ωB97M-V//ωB97X-D3(BJ) gives the process CoOI$_2$(g) + e⁻ → CoOI⁺(g, rearranged) + I(g) + 2e⁻ (remark: not checked against measurements; includes a large, rough spin-orbit shift; a ground state's spin is unsure) a thermochemical threshold energy at 0 K of 9.82 eV.
rev-vdW-DF2//r2SCAN+rVV10 gives the reaction [C5H14NSi]* + Ta(NtBu)(NMe2)3 → NMe2* + [C5H14NSi]Ta(NtBu)(NMe2)2* (Ta(NtBu)(NMe2)3 = (tert-butylimido)tris(dimethylamido)tantalum) at a full inhibitor layer of (dimethylamino)trimethylsilane (bound by SiMe3(NMe2) → SiC5H14N* + ½ H2; 2.0 per nm²) on clean W(110) surface (supercell area of 1.48 nm²) (remark: not checked against measurements; from a constrained structure, not a true saddle) a transition-state energy (relative to the separated reactants) of 2.17 eV and an activation barrier (from the adsorbed state) of 2.80 eV.
r2SCAN-D4//ωB97X-D3(BJ) predicts that the gas-phase dissociative ionization e⁻ + ZnMe2(OMe2) → ZnMe(OMe2)⁺ + CH3 + 2 e⁻ (remark: not checked against measurements) has a thermochemical threshold energy at 0 K of 8.24 eV.
CCSD(T)//ωB97X-D3(BJ) predicts that the gas-phase oxidative addition CuCl + SiH2Cl2 → CuH(SiHCl2)Cl (remark: the same calculation in ωB97M-V missed its lab check on activation energies; part of the path wasn't followed, so the barrier may be higher; its basis overbinds saddles with such heavy atoms, so the barrier is probably too low) has a transition-state enthalpy at 298 K (relative to the separated reactants, triplet path) of 262.9 kJ/mol.
DFT-r2SCAN gives O on N's site next to a vacancy of Al in wurtzite AlN (P63mc) (charge -2, Cs symmetry, atom: the defect's O, with 3 Al as neighbours) an on-site force constant (stiffest axis, with all other atoms held) of 23.1 eV/Å², an on-site force constant (middle axis, with all other atoms held) of 20.6 eV/Å² and an on-site force constant (softest axis, with all other atoms held) of 8.24 eV/Å².
harmonic transition-state theory on r2SCAN+rVV10//rev-vdW-DF2 predicts that the dissociation of adsorbed HCHO into adsorbed CH$_2$ and O on Mo(111) (remark: the same calculation in rev-vdW-DF2 missed its lab check on barriers) has a log10 of the forward rate constant in s⁻¹ (200 °C) of 6.5, a log10 of the forward rate constant in s⁻¹ (300 °C) of 7.7, a log10 of the forward rate constant in s⁻¹ (400 °C) of 8.5, a log10 of the backward rate constant in s⁻¹ (300 °C, per site at unit coverages) of -2.2 and a log10 of the reaction probability per collision from the gas (300 °C) of 0.0.
CCSD(T)//ωB97X-D3(BJ) predicts that dissociative ionization of gaseous YCl$_3$ into YCl$_2$ + Cl⁺ + 2 e⁻ by electron impact (remark: not checked against measurements) has a thermochemical threshold energy at 0 K of 18.20 eV.
transition-state theory on rev-vdW-DF2//r2SCAN+rVV10 predicts that the reaction GeH4(g) → GeH3* + H* (dissociative adsorption) at the two atoms of one dimer (bare Si and bare Si) on otherwise hydrogen-terminated Si(001) 2x1 surface (surface supercell of 2.36 nm²) (remark: r2SCAN+rVV10 missed its lab check on barriers) has a log10 of the rate constant of crossing the barrier in s⁻¹ (from the adsorbed state, 800 °C) of 10.6.
r2SCAN+rVV10//rev-vdW-DF2 predicts that CNH* on Si-terminated Mo$_5$Si$_3$(110) (remark: the same calculation in rev-vdW-DF2 missed its lab check) has a formation energy (against CH4(g), NH3(g) and H2(g)) of 2.05 eV.
DFT-r2SCAN gives an O atom (bonded to 1 In, 1 Ga and 1 Zn; 3.98 Å from the defect) at an O vacancy (charge +2; the missing O was bonded to 3 Ga; nearest metals Ga at 2.5 Å, Ga at 2.6 Å, Ga at 2.8 Å, Zn at 3.5 Å and Ga at 3.6 Å) in a-InGaZnO (In:Ga:Zn = 1:2:1) (remark: such values missed their lab check; a learned potential made the glass; includes a lasting rearrangement of the glass) a quadrupole coupling C_Q of ¹⁷O of 5.25 MHz and a field-gradient asymmetry η of 0.62.
ωB97M-V//r2SCAN+rVV10 gives NH2 adsorbed on bare MgO(100) (coverage 0.71 per nm², intact) (remark: not checked against measurements) an adsorption energy (negative if bound) of -0.52 eV.
PBE0-D3(BJ)//ωB97X-D3(BJ) predicts that the gas-phase dissociative electron attachment e⁻ + GaMe(NMe2) → Ga(NMe2) + CH3⁻ (remark: not checked against measurements) has a thermochemical threshold energy at 0 K of 1.21 eV.
r2SCAN+rVV10 predicts that polar orthorhombic (space group No. 29) ZrO$_2$ with Ca on 3.12% of cation sites, compensating V_O on 1.56% and uncompensated V_O on 3.12% of O sites (fully relaxed Zr$_{31}$CaO$_{61}$ supercell, one special quasi-random structure) has a mean Born effective charge of Ca of 2.74 e, a mean Born effective charge of Zr of 5.24 e and a mean Born effective charge of O of -2.71 e.
PBEsol ΔSCF on r2SCAN+rVV10 geometries gives a surface Ru atom (bonded to H, 6 Al and 4 Ru; level with the adsorbate-free surface's top heavy atom; one of 2 alike) beside reacted SiH3Cl (split into SiH (on Ru), 2 × H (on Ru) and Cl (on Al and Ru)) on bare, unpassivated (110) RuAl (adsorbate coverage of 1.00 per nm²) (remark: its lab check passed, but had no case like this; its calibration, in a metal, may not carry over; other products may be lower) a core-level Ru 3d5/2 binding energy (from the Fermi level, calibrated to one measured line) of 278.62 eV.
rev-vdW-DF2//r2SCAN+rVV10 predicts that hydroxylated rutile SnO2(110), with 4.7 terminal OH and 4.7 bridging OH per nm², after replacing 4.7 OH per nm² by Cl (cell area 1.29 nm²) (remark: sensitive to the slab's thickness) has a shift of the vacuum level from the unmodified surface (against the potential deep in the slab) of 0.76 eV.
PBEsol + a Boltzmann size-effect model predicts that trigonal Al$_3$Pt$_2$ (P$\bar{3}$m1) (monocrystalline, zero surface specularity, mean over crystallographic orientations) (remark: not checked against measurements; its bulk resistivity comes from a calculation that missed its lab check) has a square-wire resistivity at 295 K (5 nm wide) of 44.0 μΩ cm, a square-wire resistivity at 295 K (10 nm wide) of 25.4 μΩ cm, a square-wire resistivity at 295 K (20 nm wide) of 15.9 μΩ cm and a square-wire resistivity at 295 K (50 nm wide) of 10.1 μΩ cm.